First-principles data

Formula; Symmetry; System; Method; Result; measured
MgTl2CrF7; Ima2; -; PBE+U; "lattice parameter a 10.75 Å; lattice constant b 8.453 Å; unit-cell edge length c 7.700 Å"; -
Y2Sc3N5; C2/m; [100] axis strained uniaxially by +0.8%; GGA-PBEsol; "lattice parameter a 10.96 Å; lattice constant b 3.266 Å; unit-cell edge length c 8.034 Å; theoretical density 5.080 g/cm^3; mean nearest-neighbor separation 2.267 Å; min. N–1NN distance 2.247 Å"; -
ZrTiN2O; Cm; [100] axis strained uniaxially by +0.8%; GGA-PBEsol; "lattice parameter a 13.22 Å; lattice constant b 3.168 Å; unit-cell edge length c 7.959 Å; theoretical density 5.603 g/cm^3; mean nearest-neighbor separation 2.033 Å; min. Zr–1NN distance 2.089 Å"; -
InF3; R-3c; under 12 GPa; r²SCAN; "lattice parameter a 4.802 Å; unit-cell edge length c 14.44 Å; theoretical density 5.936 g/cm^3; mean nearest-neighbor separation 2.047 Å; min. F–1NN distance 2.047 Å; largest F–ligand distance in the first coordination shell 2.047 Å"; "InF3 (VF3 type, R-3c) at ambient pressure: a = 5.419, c = 14.43 Å; InF3 (hexagonal, R-3c) at ambient pressure: density 4.39 g/cm³ (298 K)"